Calculated properties

At the level of a mean-field microkinetic model on rev-vdW-DF2 (worse than guessing on published processes), thermal ALD of TiSi₂ by sequential TiBr₄ and then Si₃H₈ exposures on Si/Ti-terminated C54-type TiSi₂(131) (axes ordered a < b < c) (doses: 10 Pa for 2 s then 100 Pa for 10 s, with 5 s purges) (remark: this model missed its lab check; some by-products' volatility is assumed; rests on which adsorbates are assumed to crowd each other; by-products leave only because the model's crowding weakens their binding) shows a T_min of the ALD window (scan range 50–400 °C) of 400 °C and an ALD process window, max. temperature (50–400 °C scanned) of 400 °C.

At the level of a mean-field microkinetic model on optB88-vdW//rev-vdW-DF2 (worse than guessing on published processes), thermal ALD of Ru on Ru(0001) from Ru(PF3)5, then O2 (doses: 10 Pa for 2 s then 100 Pa for 10 s, with 5 s purges) (remark: this model missed its lab check) shows a T_min of the ALD window (scan range 50–400 °C) of 350 °C.

According to a mean-field microkinetic model on optB88-vdW//rev-vdW-DF2 (worse than guessing on published processes), thermal ALD of MoSi2 on Si-terminated hexagonal MoSi2(10-11) from MoF6, then Si3H8 (doses: 10 Pa for 2 s then 100 Pa for 10 s, with 5 s purges) (remark: this model missed its lab check; some by-products' volatility is assumed; saturation is unsure, as dense layers rebuild the surface; a dose's limit may be the assumed depth at some temperatures) has a T_min of the ALD window (scan range 50–400 °C) of 75 °C and an ALD process window, max. temperature (50–400 °C scanned) of 400 °C.

According to a mean-field microkinetic model on optB88-vdW//rev-vdW-DF2 (worse than guessing on published processes), the Rh(EtCp)(chd)/H₂O thermal ALD process for Rh on Rh(100) (doses: 10 Pa for 2 s then 100 Pa for 10 s, with 5 s purges, chd: 1,3-cyclohexadiene) (remark: this model missed its lab check; the model has no sink for the precursor's carbon, so any that stays limits growth; saturation is unsure, as dense layers rebuild the surface) has a T_min of the ALD window (scan range 50–400 °C) of 225 °C.

According to a mean-field microkinetic model on r2SCAN+rVV10//rev-vdW-DF2 (worse than guessing on published processes), Cu-on-Cu(111) thermal ALD (pulse sequence: Cu(acac)2, CH₃CH₂I, H₂) (doses: 10 Pa for 2 s then 100 Pa for 10 s then 100 Pa for 10 s, with 5 s purges, acac: acetylacetonate) (remark: this model missed its lab check; the precursor already loosens a ligand as it lands; the model has no sink for the precursor's carbon, so any that stays limits growth) has a T_min of the ALD window (scan range 50–400 °C) of 100 °C.

At the level of a mean-field microkinetic model on optB88-vdW//rev-vdW-DF2 (worse than guessing on published processes), thermal ALD of W on W(110) from WCl5, then SiH4 (doses: 10 Pa for 2 s then 100 Pa for 10 s, with 5 s purges) (remark: this model missed its lab check; some by-products' volatility is assumed; near this end, the outcome rests on a by-product's vapour pressure, which is very unsure) shows a T_min of the ALD window (scan range 50–400 °C) of 175 °C.